{"compound": "Cs3RbPt2Cl12", "space_group": "P-4m2", "method": "MACE-MPA-0 (machine-learned potential)", "E_form [eV/atom]": -1.4}
{"compound": "hexagonal NbTaN2", "space_group": "No. 187", "method": "MACE-MPA-0 (machine-learned potential)", "E_form [eV/atom]": -1.1}
{"compound": "Sn3S3TeSe2", "system": "2D form", "method": "DFT-r2SCAN", "remark": "doubtful: it includes the strain energy of another functional's geometry", "E_form [eV/atom]": -0.4}
{"compound": "tetragonal Al3Cu2", "space_group": "No. 139", "method": "DFT-PBEsol", "E_form [eV/atom]": -0.1}